DFT results

Formula	Symmetry	System	Method	Remark	Result
Sc2GaAlN4	P3m1	(11-20) surface, 8.3 Å film	HSEsol	-	ionization potential 5.12 eV
(100)-oriented D022 Al3Ti surface	I4/mmm, tetragonal	t_film = 9.5 Å	LDA	doubtful: it includes the strain energy of another functional's geometry	surface energy 2.16 J/m²
C54 TiSi2	Fddd	neutral Si-on-Ti antisite, under -3% of biaxial strain in the (010) plane, 36-atom cell	r²SCAN	-	density of states within about 0.4 eV of the Fermi level 0.352 states/eV per atom
ZnGeBr6	R3, rhombohedral	free-standing 2D crystal, 1 ML	HSE06@PBE	-	computed band gap 2.48 eV